Computed values

ZrPd3Si2Ge2 [Pm] was studied in GGA-PBEsol, where its DOS near E_F (about ±0.2 eV) equals 0.513 states/eV per atom. Within LDA, InVTe4 [P2/m] (+0.75% biaxial strain in the (001) plane) is found to have a DOS near E_F (about ±0.2 eV) of 0.786 states/eV per atom and a maximum spin magnetic moment on a single atom of 0.000 Bohr magnetons. Within LAK, CoPdPt [#107] is found to have a DOS near E_F (about ±0.2 eV) of 0.584 states/eV per atom, an average electron speed at the Fermi level of 5.591 10⁵ m/s, a DOS spin polarization near E_F of -51.51 % and a maximum spin magnetic moment on a single atom of 2.280 Bohr magnetons. Ti2Nb2VN5 [#107] ((100) biaxial strain, ε = +1%) was studied in GGA-PBEsol, where its DOS near E_F (about ±0.2 eV) equals 0.517 states/eV per atom and its mean in-plane stress σ_∥ (positive = tensile) equals 4.943 GPa. ordered Si1.5Ge0.5C [#44] ((001) biaxial strain, ε = -2%) was studied in MS2, where its DOS near E_F (about ±0.2 eV) equals 0.116 states/eV per atom. Within GGA-PBEsol, AuGaSe2 [#129] is found to have a DOS near E_F (about ±0.2 eV) of 0.264 states/eV per atom. Within GGA-PBEsol, Ge2SbAuTe5 [#156] (ε_biax = +2% in the (0001) plane, all other strains zero) is found to have a DOS near E_F (about ±0.2 eV) of 0.661 states/eV per atom. SnGe [P63mc] was studied in WC (remark: doubtful), where its DOS near E_F (about ±0.2 eV) equals 0.032 states/eV per atom. NbReS4 [#187] was studied in LDA, where its DOS near E_F (about ±0.2 eV) equals 0.727 states/eV per atom. Within GGA-PBE, RuCu2Al [#225] is found to have a DOS near E_F (about ±0.2 eV) of 0.623 states/eV per atom and an average electron speed at the Fermi level of 3.668 10⁵ m/s. Within GGA-PBE, Ru3Ir [#44] ((100) biaxial strain, ε = -0.8%) is found to have a DOS near E_F (about ±0.2 eV) of 0.819 states/eV per atom, an average electron speed at the Fermi level of 5.882 10⁵ m/s, an E_strained − E_unstrained of 4.064 meV/atom and a mean in-plane stress σ_∥ (positive = tensile) of -5.650 GPa. W was studied in PBEsol+SOC, where its DOS near E_F (about ±0.2 eV) equals 0.436 states/eV per atom and its average electron speed at the Fermi level equals 7.742 10⁵ m/s.